First-principles data

Formula, Space group, System, Functional, Remark, Result
gas-phase silylation Pt(MeCp)(CH3)3 + SiHCl3 → Pt(SiCl3)(MeCp)(CH3)2 + CH4, -, -, r2SCAN-D4//ωB97X-D3(BJ), not checked against measurements, reaction enthalpy at 298 K -152.3 kJ/mol
"a 2-atom Zn cluster on θ-TaN(0001), with a full layer of NH in the places of the next N", -, "lowest form found, unreacted with the surface", r2SCAN+rVV10, this method missed its lab check; the program warned about an electronic state; the slab's magnetism may be an artefact; an idealized termination, binding energy per atom against isolated adatoms (positive if bound) 0.07 eV; energy to detach one atom as an isolated adatom 0.14 eV; energy per atom relative to the bulk metal 1.41 eV; binding energy per atom against free atoms (positive if bound) 0.27 eV
monoclinic gallium sesquioxide, -, "beryllium atom occupying a gallium lattice site next to a sulfur atom occupying an oxygen lattice site (Be_Ga–S_O), charge +1, on the Ga site with 4 O at 1.84 to 1.87 Å and the O site with 3 Ga at 1.84 to 1.94 Å, atom: S with 1 O at 1.71 Å, 1 Be at 2.14 Å and 2 Ga at 2.34 to 2.61 Å, part of the defect", r2SCAN ΔSCF, "such values missed their lab check, which had only other elements", core-level S 2p binding-energy shift (relative to S on O's site at charge 0) 2.19 eV; initial-state part of the S 2p shift (relative to S on O's site at charge 0) 2.05 eV; final-state (screening) part of the S 2p shift (relative to S on O's site at charge 0) 0.14 eV
"silanol-terminated SiO2 (α-cristobalite, (101) face) with 4.9 single ≡Si–OH sites per nm²", -, "Cl atom (in Cl3HOV; bonded to V; one of 2 alike) of the adsorbed product of the step O-H* + VOCl3 → O-VCl3(OH)*, surface coverage 0.61 nm⁻²", HSE06 ΔSCF on r2SCAN+rVV10 geometries, "its lab check passed, but had no case like this; the product may have lower forms", "core-level Cl 2p3/2 binding energy (from the vacuum level of the adsorbate-free surface, calibrated to one measured line) 204.62 eV"
elemental silicon, "P63/mmc, No. 194", "hexagonal-diamond structure, in shear on (0001) along [2-1-10], other stresses relaxed", RPBE, not checked against measurements, engineering shear strain at the peak stress 24.5 %
monoclinic zirconium(IV) oxide, "P21/c, No. 14", "fluorine atom occupying an oxygen lattice site next to a hafnium atom occupying a zirconium lattice site (F_O–Hf_Zr), charge 0, spin 1/2, on the O site with 3 Zr at a mean 2.09 Å, about C1 symmetry, nucleus: O with 4 Zr at 2.16 to 2.26 Å, 4.0 Å from the atom with the most spin", HSE06 hybrid DFT, -, principal ¹⁷O hyperfine value (smallest in size) 1.66 MHz; principal ¹⁷O hyperfine value (middle in size) 1.91 MHz; principal ¹⁷O hyperfine value (largest in size) -5.54 MHz; core-polarization part of the isotropic ¹⁷O hyperfine coupling 1.50 MHz
reaction TiCpCl3* → Ti(cyclo[CCHCHCHCH])Cl3* + H* on Al-terminated γ-TiAl(110) precovered with 3.7 CH3CH(CH2)CH3 per nm², -, in-plane cell area 1.37 nm², optB88-vdW//rev-vdW-DF2, "the same calculation in rev-vdW-DF2 missed its lab check on clean surfaces' barriers; the surface itself rearranges; the layer rearranges into a higher form than its reference, and a lower one may exist; may include a further rebuilding of the surface; it binds differently on the clean surface", "energy of the transition state less that on the clean surface, both relative to the gas 1.00 eV"
rutile TiO2, P42/mnm, "Rh on Ti's site, charge +1, spin 1, about Cs symmetry, nucleus: O with 3 Ti at 1.93 to 1.98 Å, 3.53 Å from the atom with the most spin, mean of 2 alike", DD-PBE0 on HSE06 geometries, -, isotropic ¹⁷O hyperfine coupling a -1.43 MHz; axial ¹⁷O hyperfine coupling b (A∥ = a + 2b) -0.74 MHz; quadrupole coupling eQVzz/h of ¹⁷O 1.64 MHz; net spin on the atom (in its Voronoi cell) 0.013 electrons
amorphous oxide of In and Zn in the atomic ratio 2:1, -, "48 In atoms, pristine structure from quench run 4", LAK on r2SCAN geometries, "such values missed their lab check, which had only other elements; a learned potential made the glass", mean size of the quadrupole coupling C_Q of ¹¹⁵In (over all) 200 MHz; mean size of the quadrupole coupling C_Q of ¹¹⁵In (over the 25 bonded to 5 O) 221 MHz; mean size of the quadrupole coupling C_Q of ¹¹⁵In (over the 20 bonded to 6 O) 172 MHz
interstitial O atom in the vicinity of the a-SiO2/a-InGaZnO4 interface, -, "1.2 Å into the amorphous InGaZnO4 from interface 1, bonded to 1 In + 1 O at charge +2, bonded to 2 Ga + 1 In at charge -2", HISS, one site in one model; the defect moves or rebonds away from this site; the same calculation in HSE06 missed its lab check, effective correlation energy U (charge 0) 1.32 eV
hafnon (hafnium(IV) silicate), -, "nitrogen atom occupying an oxygen lattice site next to antisite silicon on the hafnium sublattice (N_O–Si_Hf), net charge +3 e", r2SCAN meta-GGA, such values missed their lab check, initial-state O 1s binding-energy shift from the perfect crystal (one atom 1.9 Å from the defect's centre) 3.46 eV; initial-state O 1s binding-energy shift from the perfect crystal (one atom 2.1 Å from the defect's centre) 2.87 eV; initial-state O 1s binding-energy shift from the perfect crystal (one atom 2.2 Å from the defect's centre) 1.66 eV; initial-state O 1s binding-energy shift from the perfect crystal (one atom 2.3 Å from the defect's centre) 1.98 eV; initial-state O 1s binding-energy shift from the perfect crystal (one atom 2.6 Å from the defect's centre) -0.08 eV; initial-state O 1s binding-energy shift from the perfect crystal (one atom 2.7 Å from the defect's centre) 1.45 eV
unsupported 8-cation-layer (101) slab cleaved from ferroelectric o-Hf0.5Zr0.5O2 (Pca21), -, "polar c axis, alternating Hf/Zr planes, 1 × (O → 2 Cl) per 37 Å² surface cell on each side", one-shot HSE06 on r2SCAN+rVV10 orbitals and geometries, not checked against measurements; the bare film is only metastable; it may have no barrier to the lower form; only metastable, "change in ionisation energy from the bare film (from the bulk band edge, mean of both faces) 1.97 eV"
Ga on Hf's site near the interface of amorphous HfO2 on amorphous InGa3Zn2O8, -, "0.8 Å into the amorphous HfO2 from interface 2, at a site bonded to 6 O", HSE06 hybrid DFT, one site in one model; a metastable level; this method missed its lab check, transition level above valence band of amorphous InGa3Zn2O8 (0/-1) 0.75 eV; transition level below conduction band of amorphous InGa3Zn2O8 (0/-1) 2.11 eV; transition level above valence band of amorphous HfO2 (0/-1) 0.68 eV; transition level below conduction band of amorphous HfO2 (0/-1) 4.87 eV
CdTe (F-43m) with Cl on 1.56% of the Te sites (2.3×10²⁰ cm⁻³), -, "periodic array of neutral dopants, at the undoped r2SCAN+rVV10 lattice, no spin-orbit coupling", TASK on r2SCAN geometries, not checked against measurements, number of free electrons per dopant 1
amorphous In-Ga-Zn-O (In:Ga:Zn = 3:2:1), -, "Zn atom (bonded to 5 O; 2.82 Å from the defect) at an O vacancy holding one H (charge +1; as H on metal; the missing O was bonded to 2 In, 1 Ga and 1 Zn; nearest metals In at 2.0 Å, In at 2.1 Å, Ga at 2.7 Å, Zn at 2.9 Å and Zn at 3.0 Å)", r2SCAN meta-GGA, "not checked against measurements; a learned potential made the glass; without the cell's charged background, about 0.2 eV higher per unit of positive charge; with the core hole its sign may differ", initial-state Zn 1s binding-energy shift (relative to its element's mean in the defect-free film) -0.13 eV; initial-state Zn 1s binding-energy shift (relative to the same atom without the defect) -0.14 eV
hafnium(IV) oxide, -, "primary knock-on oxygen atom, monoclinic baddeleyite, a < b < c, β = 99°, bonded to 3 Hf, 192-atom supercell at 0 K, recoil along [1 -0.98 0.34], 17° from pointing at a bonded neighbour, impact parameter 0.6 Å to the Hf atom 2.0 Å ahead, single trajectory at 42.8 eV recoil energy", r2SCAN molecular dynamics, the pseudopotentials are a few % off in the closest collision, kinetic energy of the struck atom (at 311.56 fs) 0.01 eV; kinetic energy of the struck atom (at 469.05 fs) 0.01 eV; kinetic energy of the struck atom (at 701.54 fs) 0.01 eV
isolated Re⁰–Tl⁰ atom pair, -, "state: lowest found, energy reference: free atoms", scalar-relativistic ωB97M-V, not checked against measurements, interaction energy (1 Å apart) 345.9 eV; interaction energy (1.1 Å apart) 220.5 eV
3C-carborundum, "F-43m, No. 216", "aluminum atom occupying a silicon lattice site next to a boron atom occupying a carbon lattice site (Al_Si–B_C), most stable geometry for each charge state", HSE06 hybrid DFT, the pair may not be bound; not checked against measurements, "relaxation volume (charge -2, Fermi level at the valence band top) 9.2 Å³; relaxation volume (charge -2, Fermi level at the conduction band bottom) 10.0 Å³; slope of the formation energy with tensile biaxial strain in the (001) plane (charge -2, Fermi level at the valence band top) -177 meV/%; slope of the formation energy with tensile strain under uniaxial stress along [110] (charge -2, Fermi level at the valence band top, minimum over orientations) -97 meV/%; slope of the formation energy with tensile strain under uniaxial stress along [110] (charge -2, Fermi level at the valence band top, maximum over orientations) -91 meV/%"
Mo vacancy (V_Mo) close to the interface between amorphous HfO2 and the underlying monolayer MoS2, -, "3.0 Å into monolayer MoS2 from interface 1, site bonded to 6 S", TASK, one site in one model; includes a wider rearrangement of the stack; the carrier is trapped on other atoms nearby; not converged with the cell's size; the same calculation in HSE06 missed its lab check, transition level above valence band of monolayer MoS2 (+4/+3) 0.16 eV; transition level above valence band of monolayer MoS2 (+3/+2) 0.69 eV; transition level above valence band of monolayer MoS2 (+2/+1) 0.90 eV; transition level above valence band of monolayer MoS2 (+1/0) 1.32 eV; transition level above valence band of monolayer MoS2 (0/-2) 1.35 eV
amorphous In-Ga-Zn-O (In:Ga:Zn = 1:4:1), -, "Ga atom (bonded to 5 O; 3.78 Å from the defect) at an O vacancy holding one H (charge -1; as H on metal; the missing O was bonded to 1 In, 1 Ga and 2 Zn; nearest metals Zn at 1.9 Å, Zn at 2.0 Å, Ga at 2.2 Å, In at 2.2 Å and Ga at 3.4 Å)", HSE06 on r2SCAN geometries, "such values missed their lab check; a learned potential made the glass; metals trap two of the electrons, and in HSE06 such forms are almost never as stable as charge +1; includes a lasting rearrangement of the glass", quadrupole coupling C_Q of ⁷¹Ga 12.3 MHz
bcc Mo Σ13 (431)[-111] symmetric tilt grain boundary containing Sc, -, one solute per 1.01 nm² of boundary area, DFT (PBEsol), only its sign in r2SCAN was checked against measurements, Rice-Wang change in the work of separation per solute atom (negative if embrittling) (solute left where the cleavage finds it) -0.43 eV
amorphous As2Se3 network, -, "one H2O molecule, min.-energy site, 1 cell, d(center–nearest atom) = 1.5 Å in pristine glass, min. contact d(H···Se) = 2.37 Å", PBE0-D3(BJ) on r2SCAN+rVV10 geometries, not checked against measurements; a learned potential made the glass, "solution energy (from the free gas, negative if bound) -0.55 eV"
a shorted capacitor of polar (Pca21) ZrO2 (001) between RhAl(110) electrodes, -, "8 cation planes thick, CsCl-type RhAl strained to fit the film, abrupt single-domain model, polarization counted from cubic fluorite", RPBE on r2SCAN+rVV10 geometries, not checked against measurements, out-of-plane electric field in the film (negative if it opposes the polarization) 2.9 MV/cm
wurtzite indium mononitride, "P63mc, No. 186", "oxygen in an interstitial position (O_i), charge state +1, 1 unpaired electron", DFT (PBEsol), "from a small supercell, whose images affect the defect strongly", distance from O to N (the nearest N) 1.36 Å; distance from O to In (the 2 nearest In) 2.17 Å